- CuAgCoBr₄ (space group #82): DFT (PBEsol) hole eff. mass (directional harmonic avg.) 1.427 m0, GH 7.38 GPa, polycrystalline Young's modulus (Hill) 19.50 GPa, ω_max(Γ) of the simulation cell 239.8 cm-1, largest single-site spin moment (m_max) 2.281 Bohr magnetons, enthalpy of mixing ΔH_mix from the I4̄2m end members Cu₂CoBr₄ and Ag₂CoBr₄ -0.600 meV per atom
- MnGa₂Al₆ (space group #189): DFT (r2SCAN) atomic volume 15 A^3/atom